Within r²SCAN+U and HSE06, BaCCoF₂O₃ (P6₃, #173) is found to have a frequency of the highest polar LO mode of 1545 cm^-1.
CuF₆Zn₂ (P4₂/mnm, #136) was studied in r²SCAN and HSE06, where its frequency of the highest polar LO mode equals 543 cm^-1.
Within r²SCAN and r²SCAN+rVV10, BiSeTe (C2/m, #12) is found to have a frequency of the highest polar LO mode of 190 cm^-1.
In₂MoO₆ (P4₂/mnm, #136) was studied in DFT-r2SCAN, where its frequency of the highest polar LO mode equals 754 cm^-1.
Within DFT-r2SCAN, AgCaP (Pnma, #62) is found to have a frequency of the highest polar LO mode of 295 cm^-1.
Within r²SCAN+U and HSE06, BiCrF₆ (R-3, #148) is found to have a frequency of the highest polar LO mode of 631 cm^-1.
Within DFT-r2SCAN, YScO3 (Ibca) is found to have a frequency of the highest polar LO mode of 679 cm^-1.
FeGe₂O₇Y (C2/m, #12) was studied in r²SCAN+U and HSE06, where its frequency of the highest polar LO mode equals 898 cm^-1.
indium fluoride (InF₃) (Pm-3m, #221) was studied in DFT-r2SCAN, where its frequency of the highest polar LO mode equals 628 cm^-1.
Within r²SCAN+U and HSE06, fenaksite (FeKNaO₁₀Si₄) is found to have a frequency of the highest polar LO mode of 1183 cm^-1.
GdHO₅S (P2₁/c, #14) was studied in r²SCAN and HSE06, where its frequency of the highest polar LO mode equals 3679 cm^-1.
Within DFT-r2SCAN, As₂BaCdO₇ (P-1, #2) is found to have a frequency of the highest polar LO mode of 929 cm^-1.
Within r²SCAN+U and HSE06, FeO₆PtSb (P-31c, #163) is found to have a frequency of the highest polar LO mode of 699 cm^-1.
AgBr₂Cs (Cmcm, #63) was studied in r²SCAN and r²SCAN+rVV10, where its frequency of the highest polar LO mode equals 159 cm^-1.
Within r²SCAN and HSE06, AgO₆Se₂Sr (C2/c, #15) is found to have a frequency of the highest polar LO mode of 861 cm^-1.
Within DFT-r2SCAN, Ca₂GaO₅Rh (Cmc2₁, #36) is found to have a frequency of the highest polar LO mode of 700 cm^-1.
Ba₂Ga₂O₇Si (P2₁, #4) was studied in DFT-r2SCAN, where its frequency of the highest polar LO mode equals 1021 cm^-1.
O₆PtScTa (P4₂nm, #102) was studied in DFT-r2SCAN, where its frequency of the highest polar LO mode equals 815 cm^-1.
KHoS2 (R-3m) was studied in r²SCAN and r²SCAN+rVV10, where its frequency of the highest polar LO mode equals 305 cm^-1.
Within DFT-r2SCAN, dysprosium oxysulfate (Dy₂O₂(SO₄)) (C2/c, #15) is found to have a frequency of the highest polar LO mode of 1240 cm^-1.
Au₃F₁₈Sb₂ (P2₁/c, #14) was studied in r²SCAN+rVV10 and HSE06, where its frequency of the highest polar LO mode equals 702 cm^-1.
Within DFT-r2SCAN, strontium nitride bromide (Sr₂NBr) (R-3m, #166) is found to have a frequency of the highest polar LO mode of 439 cm^-1.
monoclinic K₁.₅Na₀.₅SeO₄ was studied in DFT-r2SCAN, where its frequency of the highest polar LO mode equals 952 cm^-1.
AgInMg₂Se₄ (Cm, #8) was studied in r²SCAN and r²SCAN+rVV10, where its frequency of the highest polar LO mode equals 330 cm^-1.